Calculated properties

Crystal & Symmetry & Case & Method & Remark & Result \\
\hline
orthorhombic Co$_5$Ru & Cmmm, #65 & - & DFT-PBEsol & - & near-Fermi-level density of states (DOS, window half-width ≈ 0.2 eV) 1.621 states/eV per atom; electron spin polarization in an energy window around E$_F$ -11.47 %; highest spin magnetic moment among all atomic sites 1.304 μ_B \\
CaPbTe2 & P4/mmm & - & vdW-DF3-opt2 & - & atomic volume 32.9 Å3/atom \\
cubic GaCsH$_4$ & F$\bar{4}$3m, #216 & - & r2SCAN+D3(BJ) & - & computed band gap 5.05 eV \\
rhombohedral Ag$_3$Na$_3$Sb$_2$ & R$\bar{3}$m, #166 & - & PBEsol+D3 & doubtful: it includes the strain energy of another functional's geometry & formation energy per atom -0.15 eV atom⁻¹ \\
trigonal CdScCsBr$_6$ & P312, #149 & on the lattice of CsScCdCl6 & DFT-PBEsol & - & lowest optical phonon frequency at Γ (imaginary shown as negative) 16.93 cm-1; orientationally averaged electronic relative permittivity ε$_r$,∞ 3.644; long-wavelength index of refraction (isotropic average) 1.909; birefringence (n$_e$ − n$_o$) -0.142 \\
orthorhombic Al$_4$AuPt$_5$Ca$_2$ & Cmmm, #65 & +0.75% uniaxial strain along [001] & WC & - & computed band gap 0.00 eV \\
antiperovskite SnSc$_3$C & - & - & TM & - & atomic volume 18.3 Å3/atom \\
trigonal In$_2$La$_3$Ge & P$\bar{3}$m1, #164 & - & hybrid DFT (HSE06) & - & atomic volume 29.1 Å3/atom \\